crystal & space group & theory & remark & result \\
\hline
Y$_{2}$ZrC$_{2}$ & P-3m1 & DFT-r2SCAN & - & density 5.20 g/cm³; cohesive energy 6.45 eV/atom; states at Fermi level 0.257 per eV per atom \\
Cs2Y2Ti3O10 & C2/c & r2SCAN+U+rVV10 & - & computed band gap 2.69 eV \\
orthorhombic LaInO$_{3}$ & - & DFT-r2SCAN & - & formation energy -2.80 eV per atom \\
Mo12C & P4/nmm & DFT-r2SCAN & - & density 10.01 g/cm³; energy above competing phases 35 meV/atom; cohesive energy 5.76 eV/atom; states at Fermi level 0.50 per eV per atom \\
MnIn$_{14}$GeTe$_{8}$Se$_{16}$ & Cm & r2SCAN+rVV10 & the magnetic order is undecided & largest atomic moment 4.26 μB \\
Al$_{7}$Sb$_{2}$Te$_{8}$(1-10) surface & P1 & r2SCAN+rVV10 & - & surface energy 0.33 J/m² \\
ZnSnF$_{4}$ & C2/c & a fit to the RPA's screening (on r2SCAN's bands) & - & inverse range of the screening 1.34 Å⁻¹ \\
HfTi2Mo3C6 & P6322 & DFT-r2SCAN & - & magnetic moment 0.00 μB per atom \\
Zr9Be8PbSi8Bi & P3m1 & DFT-PBEsol & - & volume 15.7 Å³ per atom \\
RbInO$_{2}$ & R-3m & DFT-HSE06 & - & formation energy -1.51 eV per atom \\
In$_{3}$AsTe$_{3}$ & I-43m & r2SCAN+rVV10 & - & formation energy -0.38 eV per atom \\
Tl$_{2}$WO$_{6}$ & P321 & DFT-r2SCAN & - & volume 13.3 Å³ per atom \\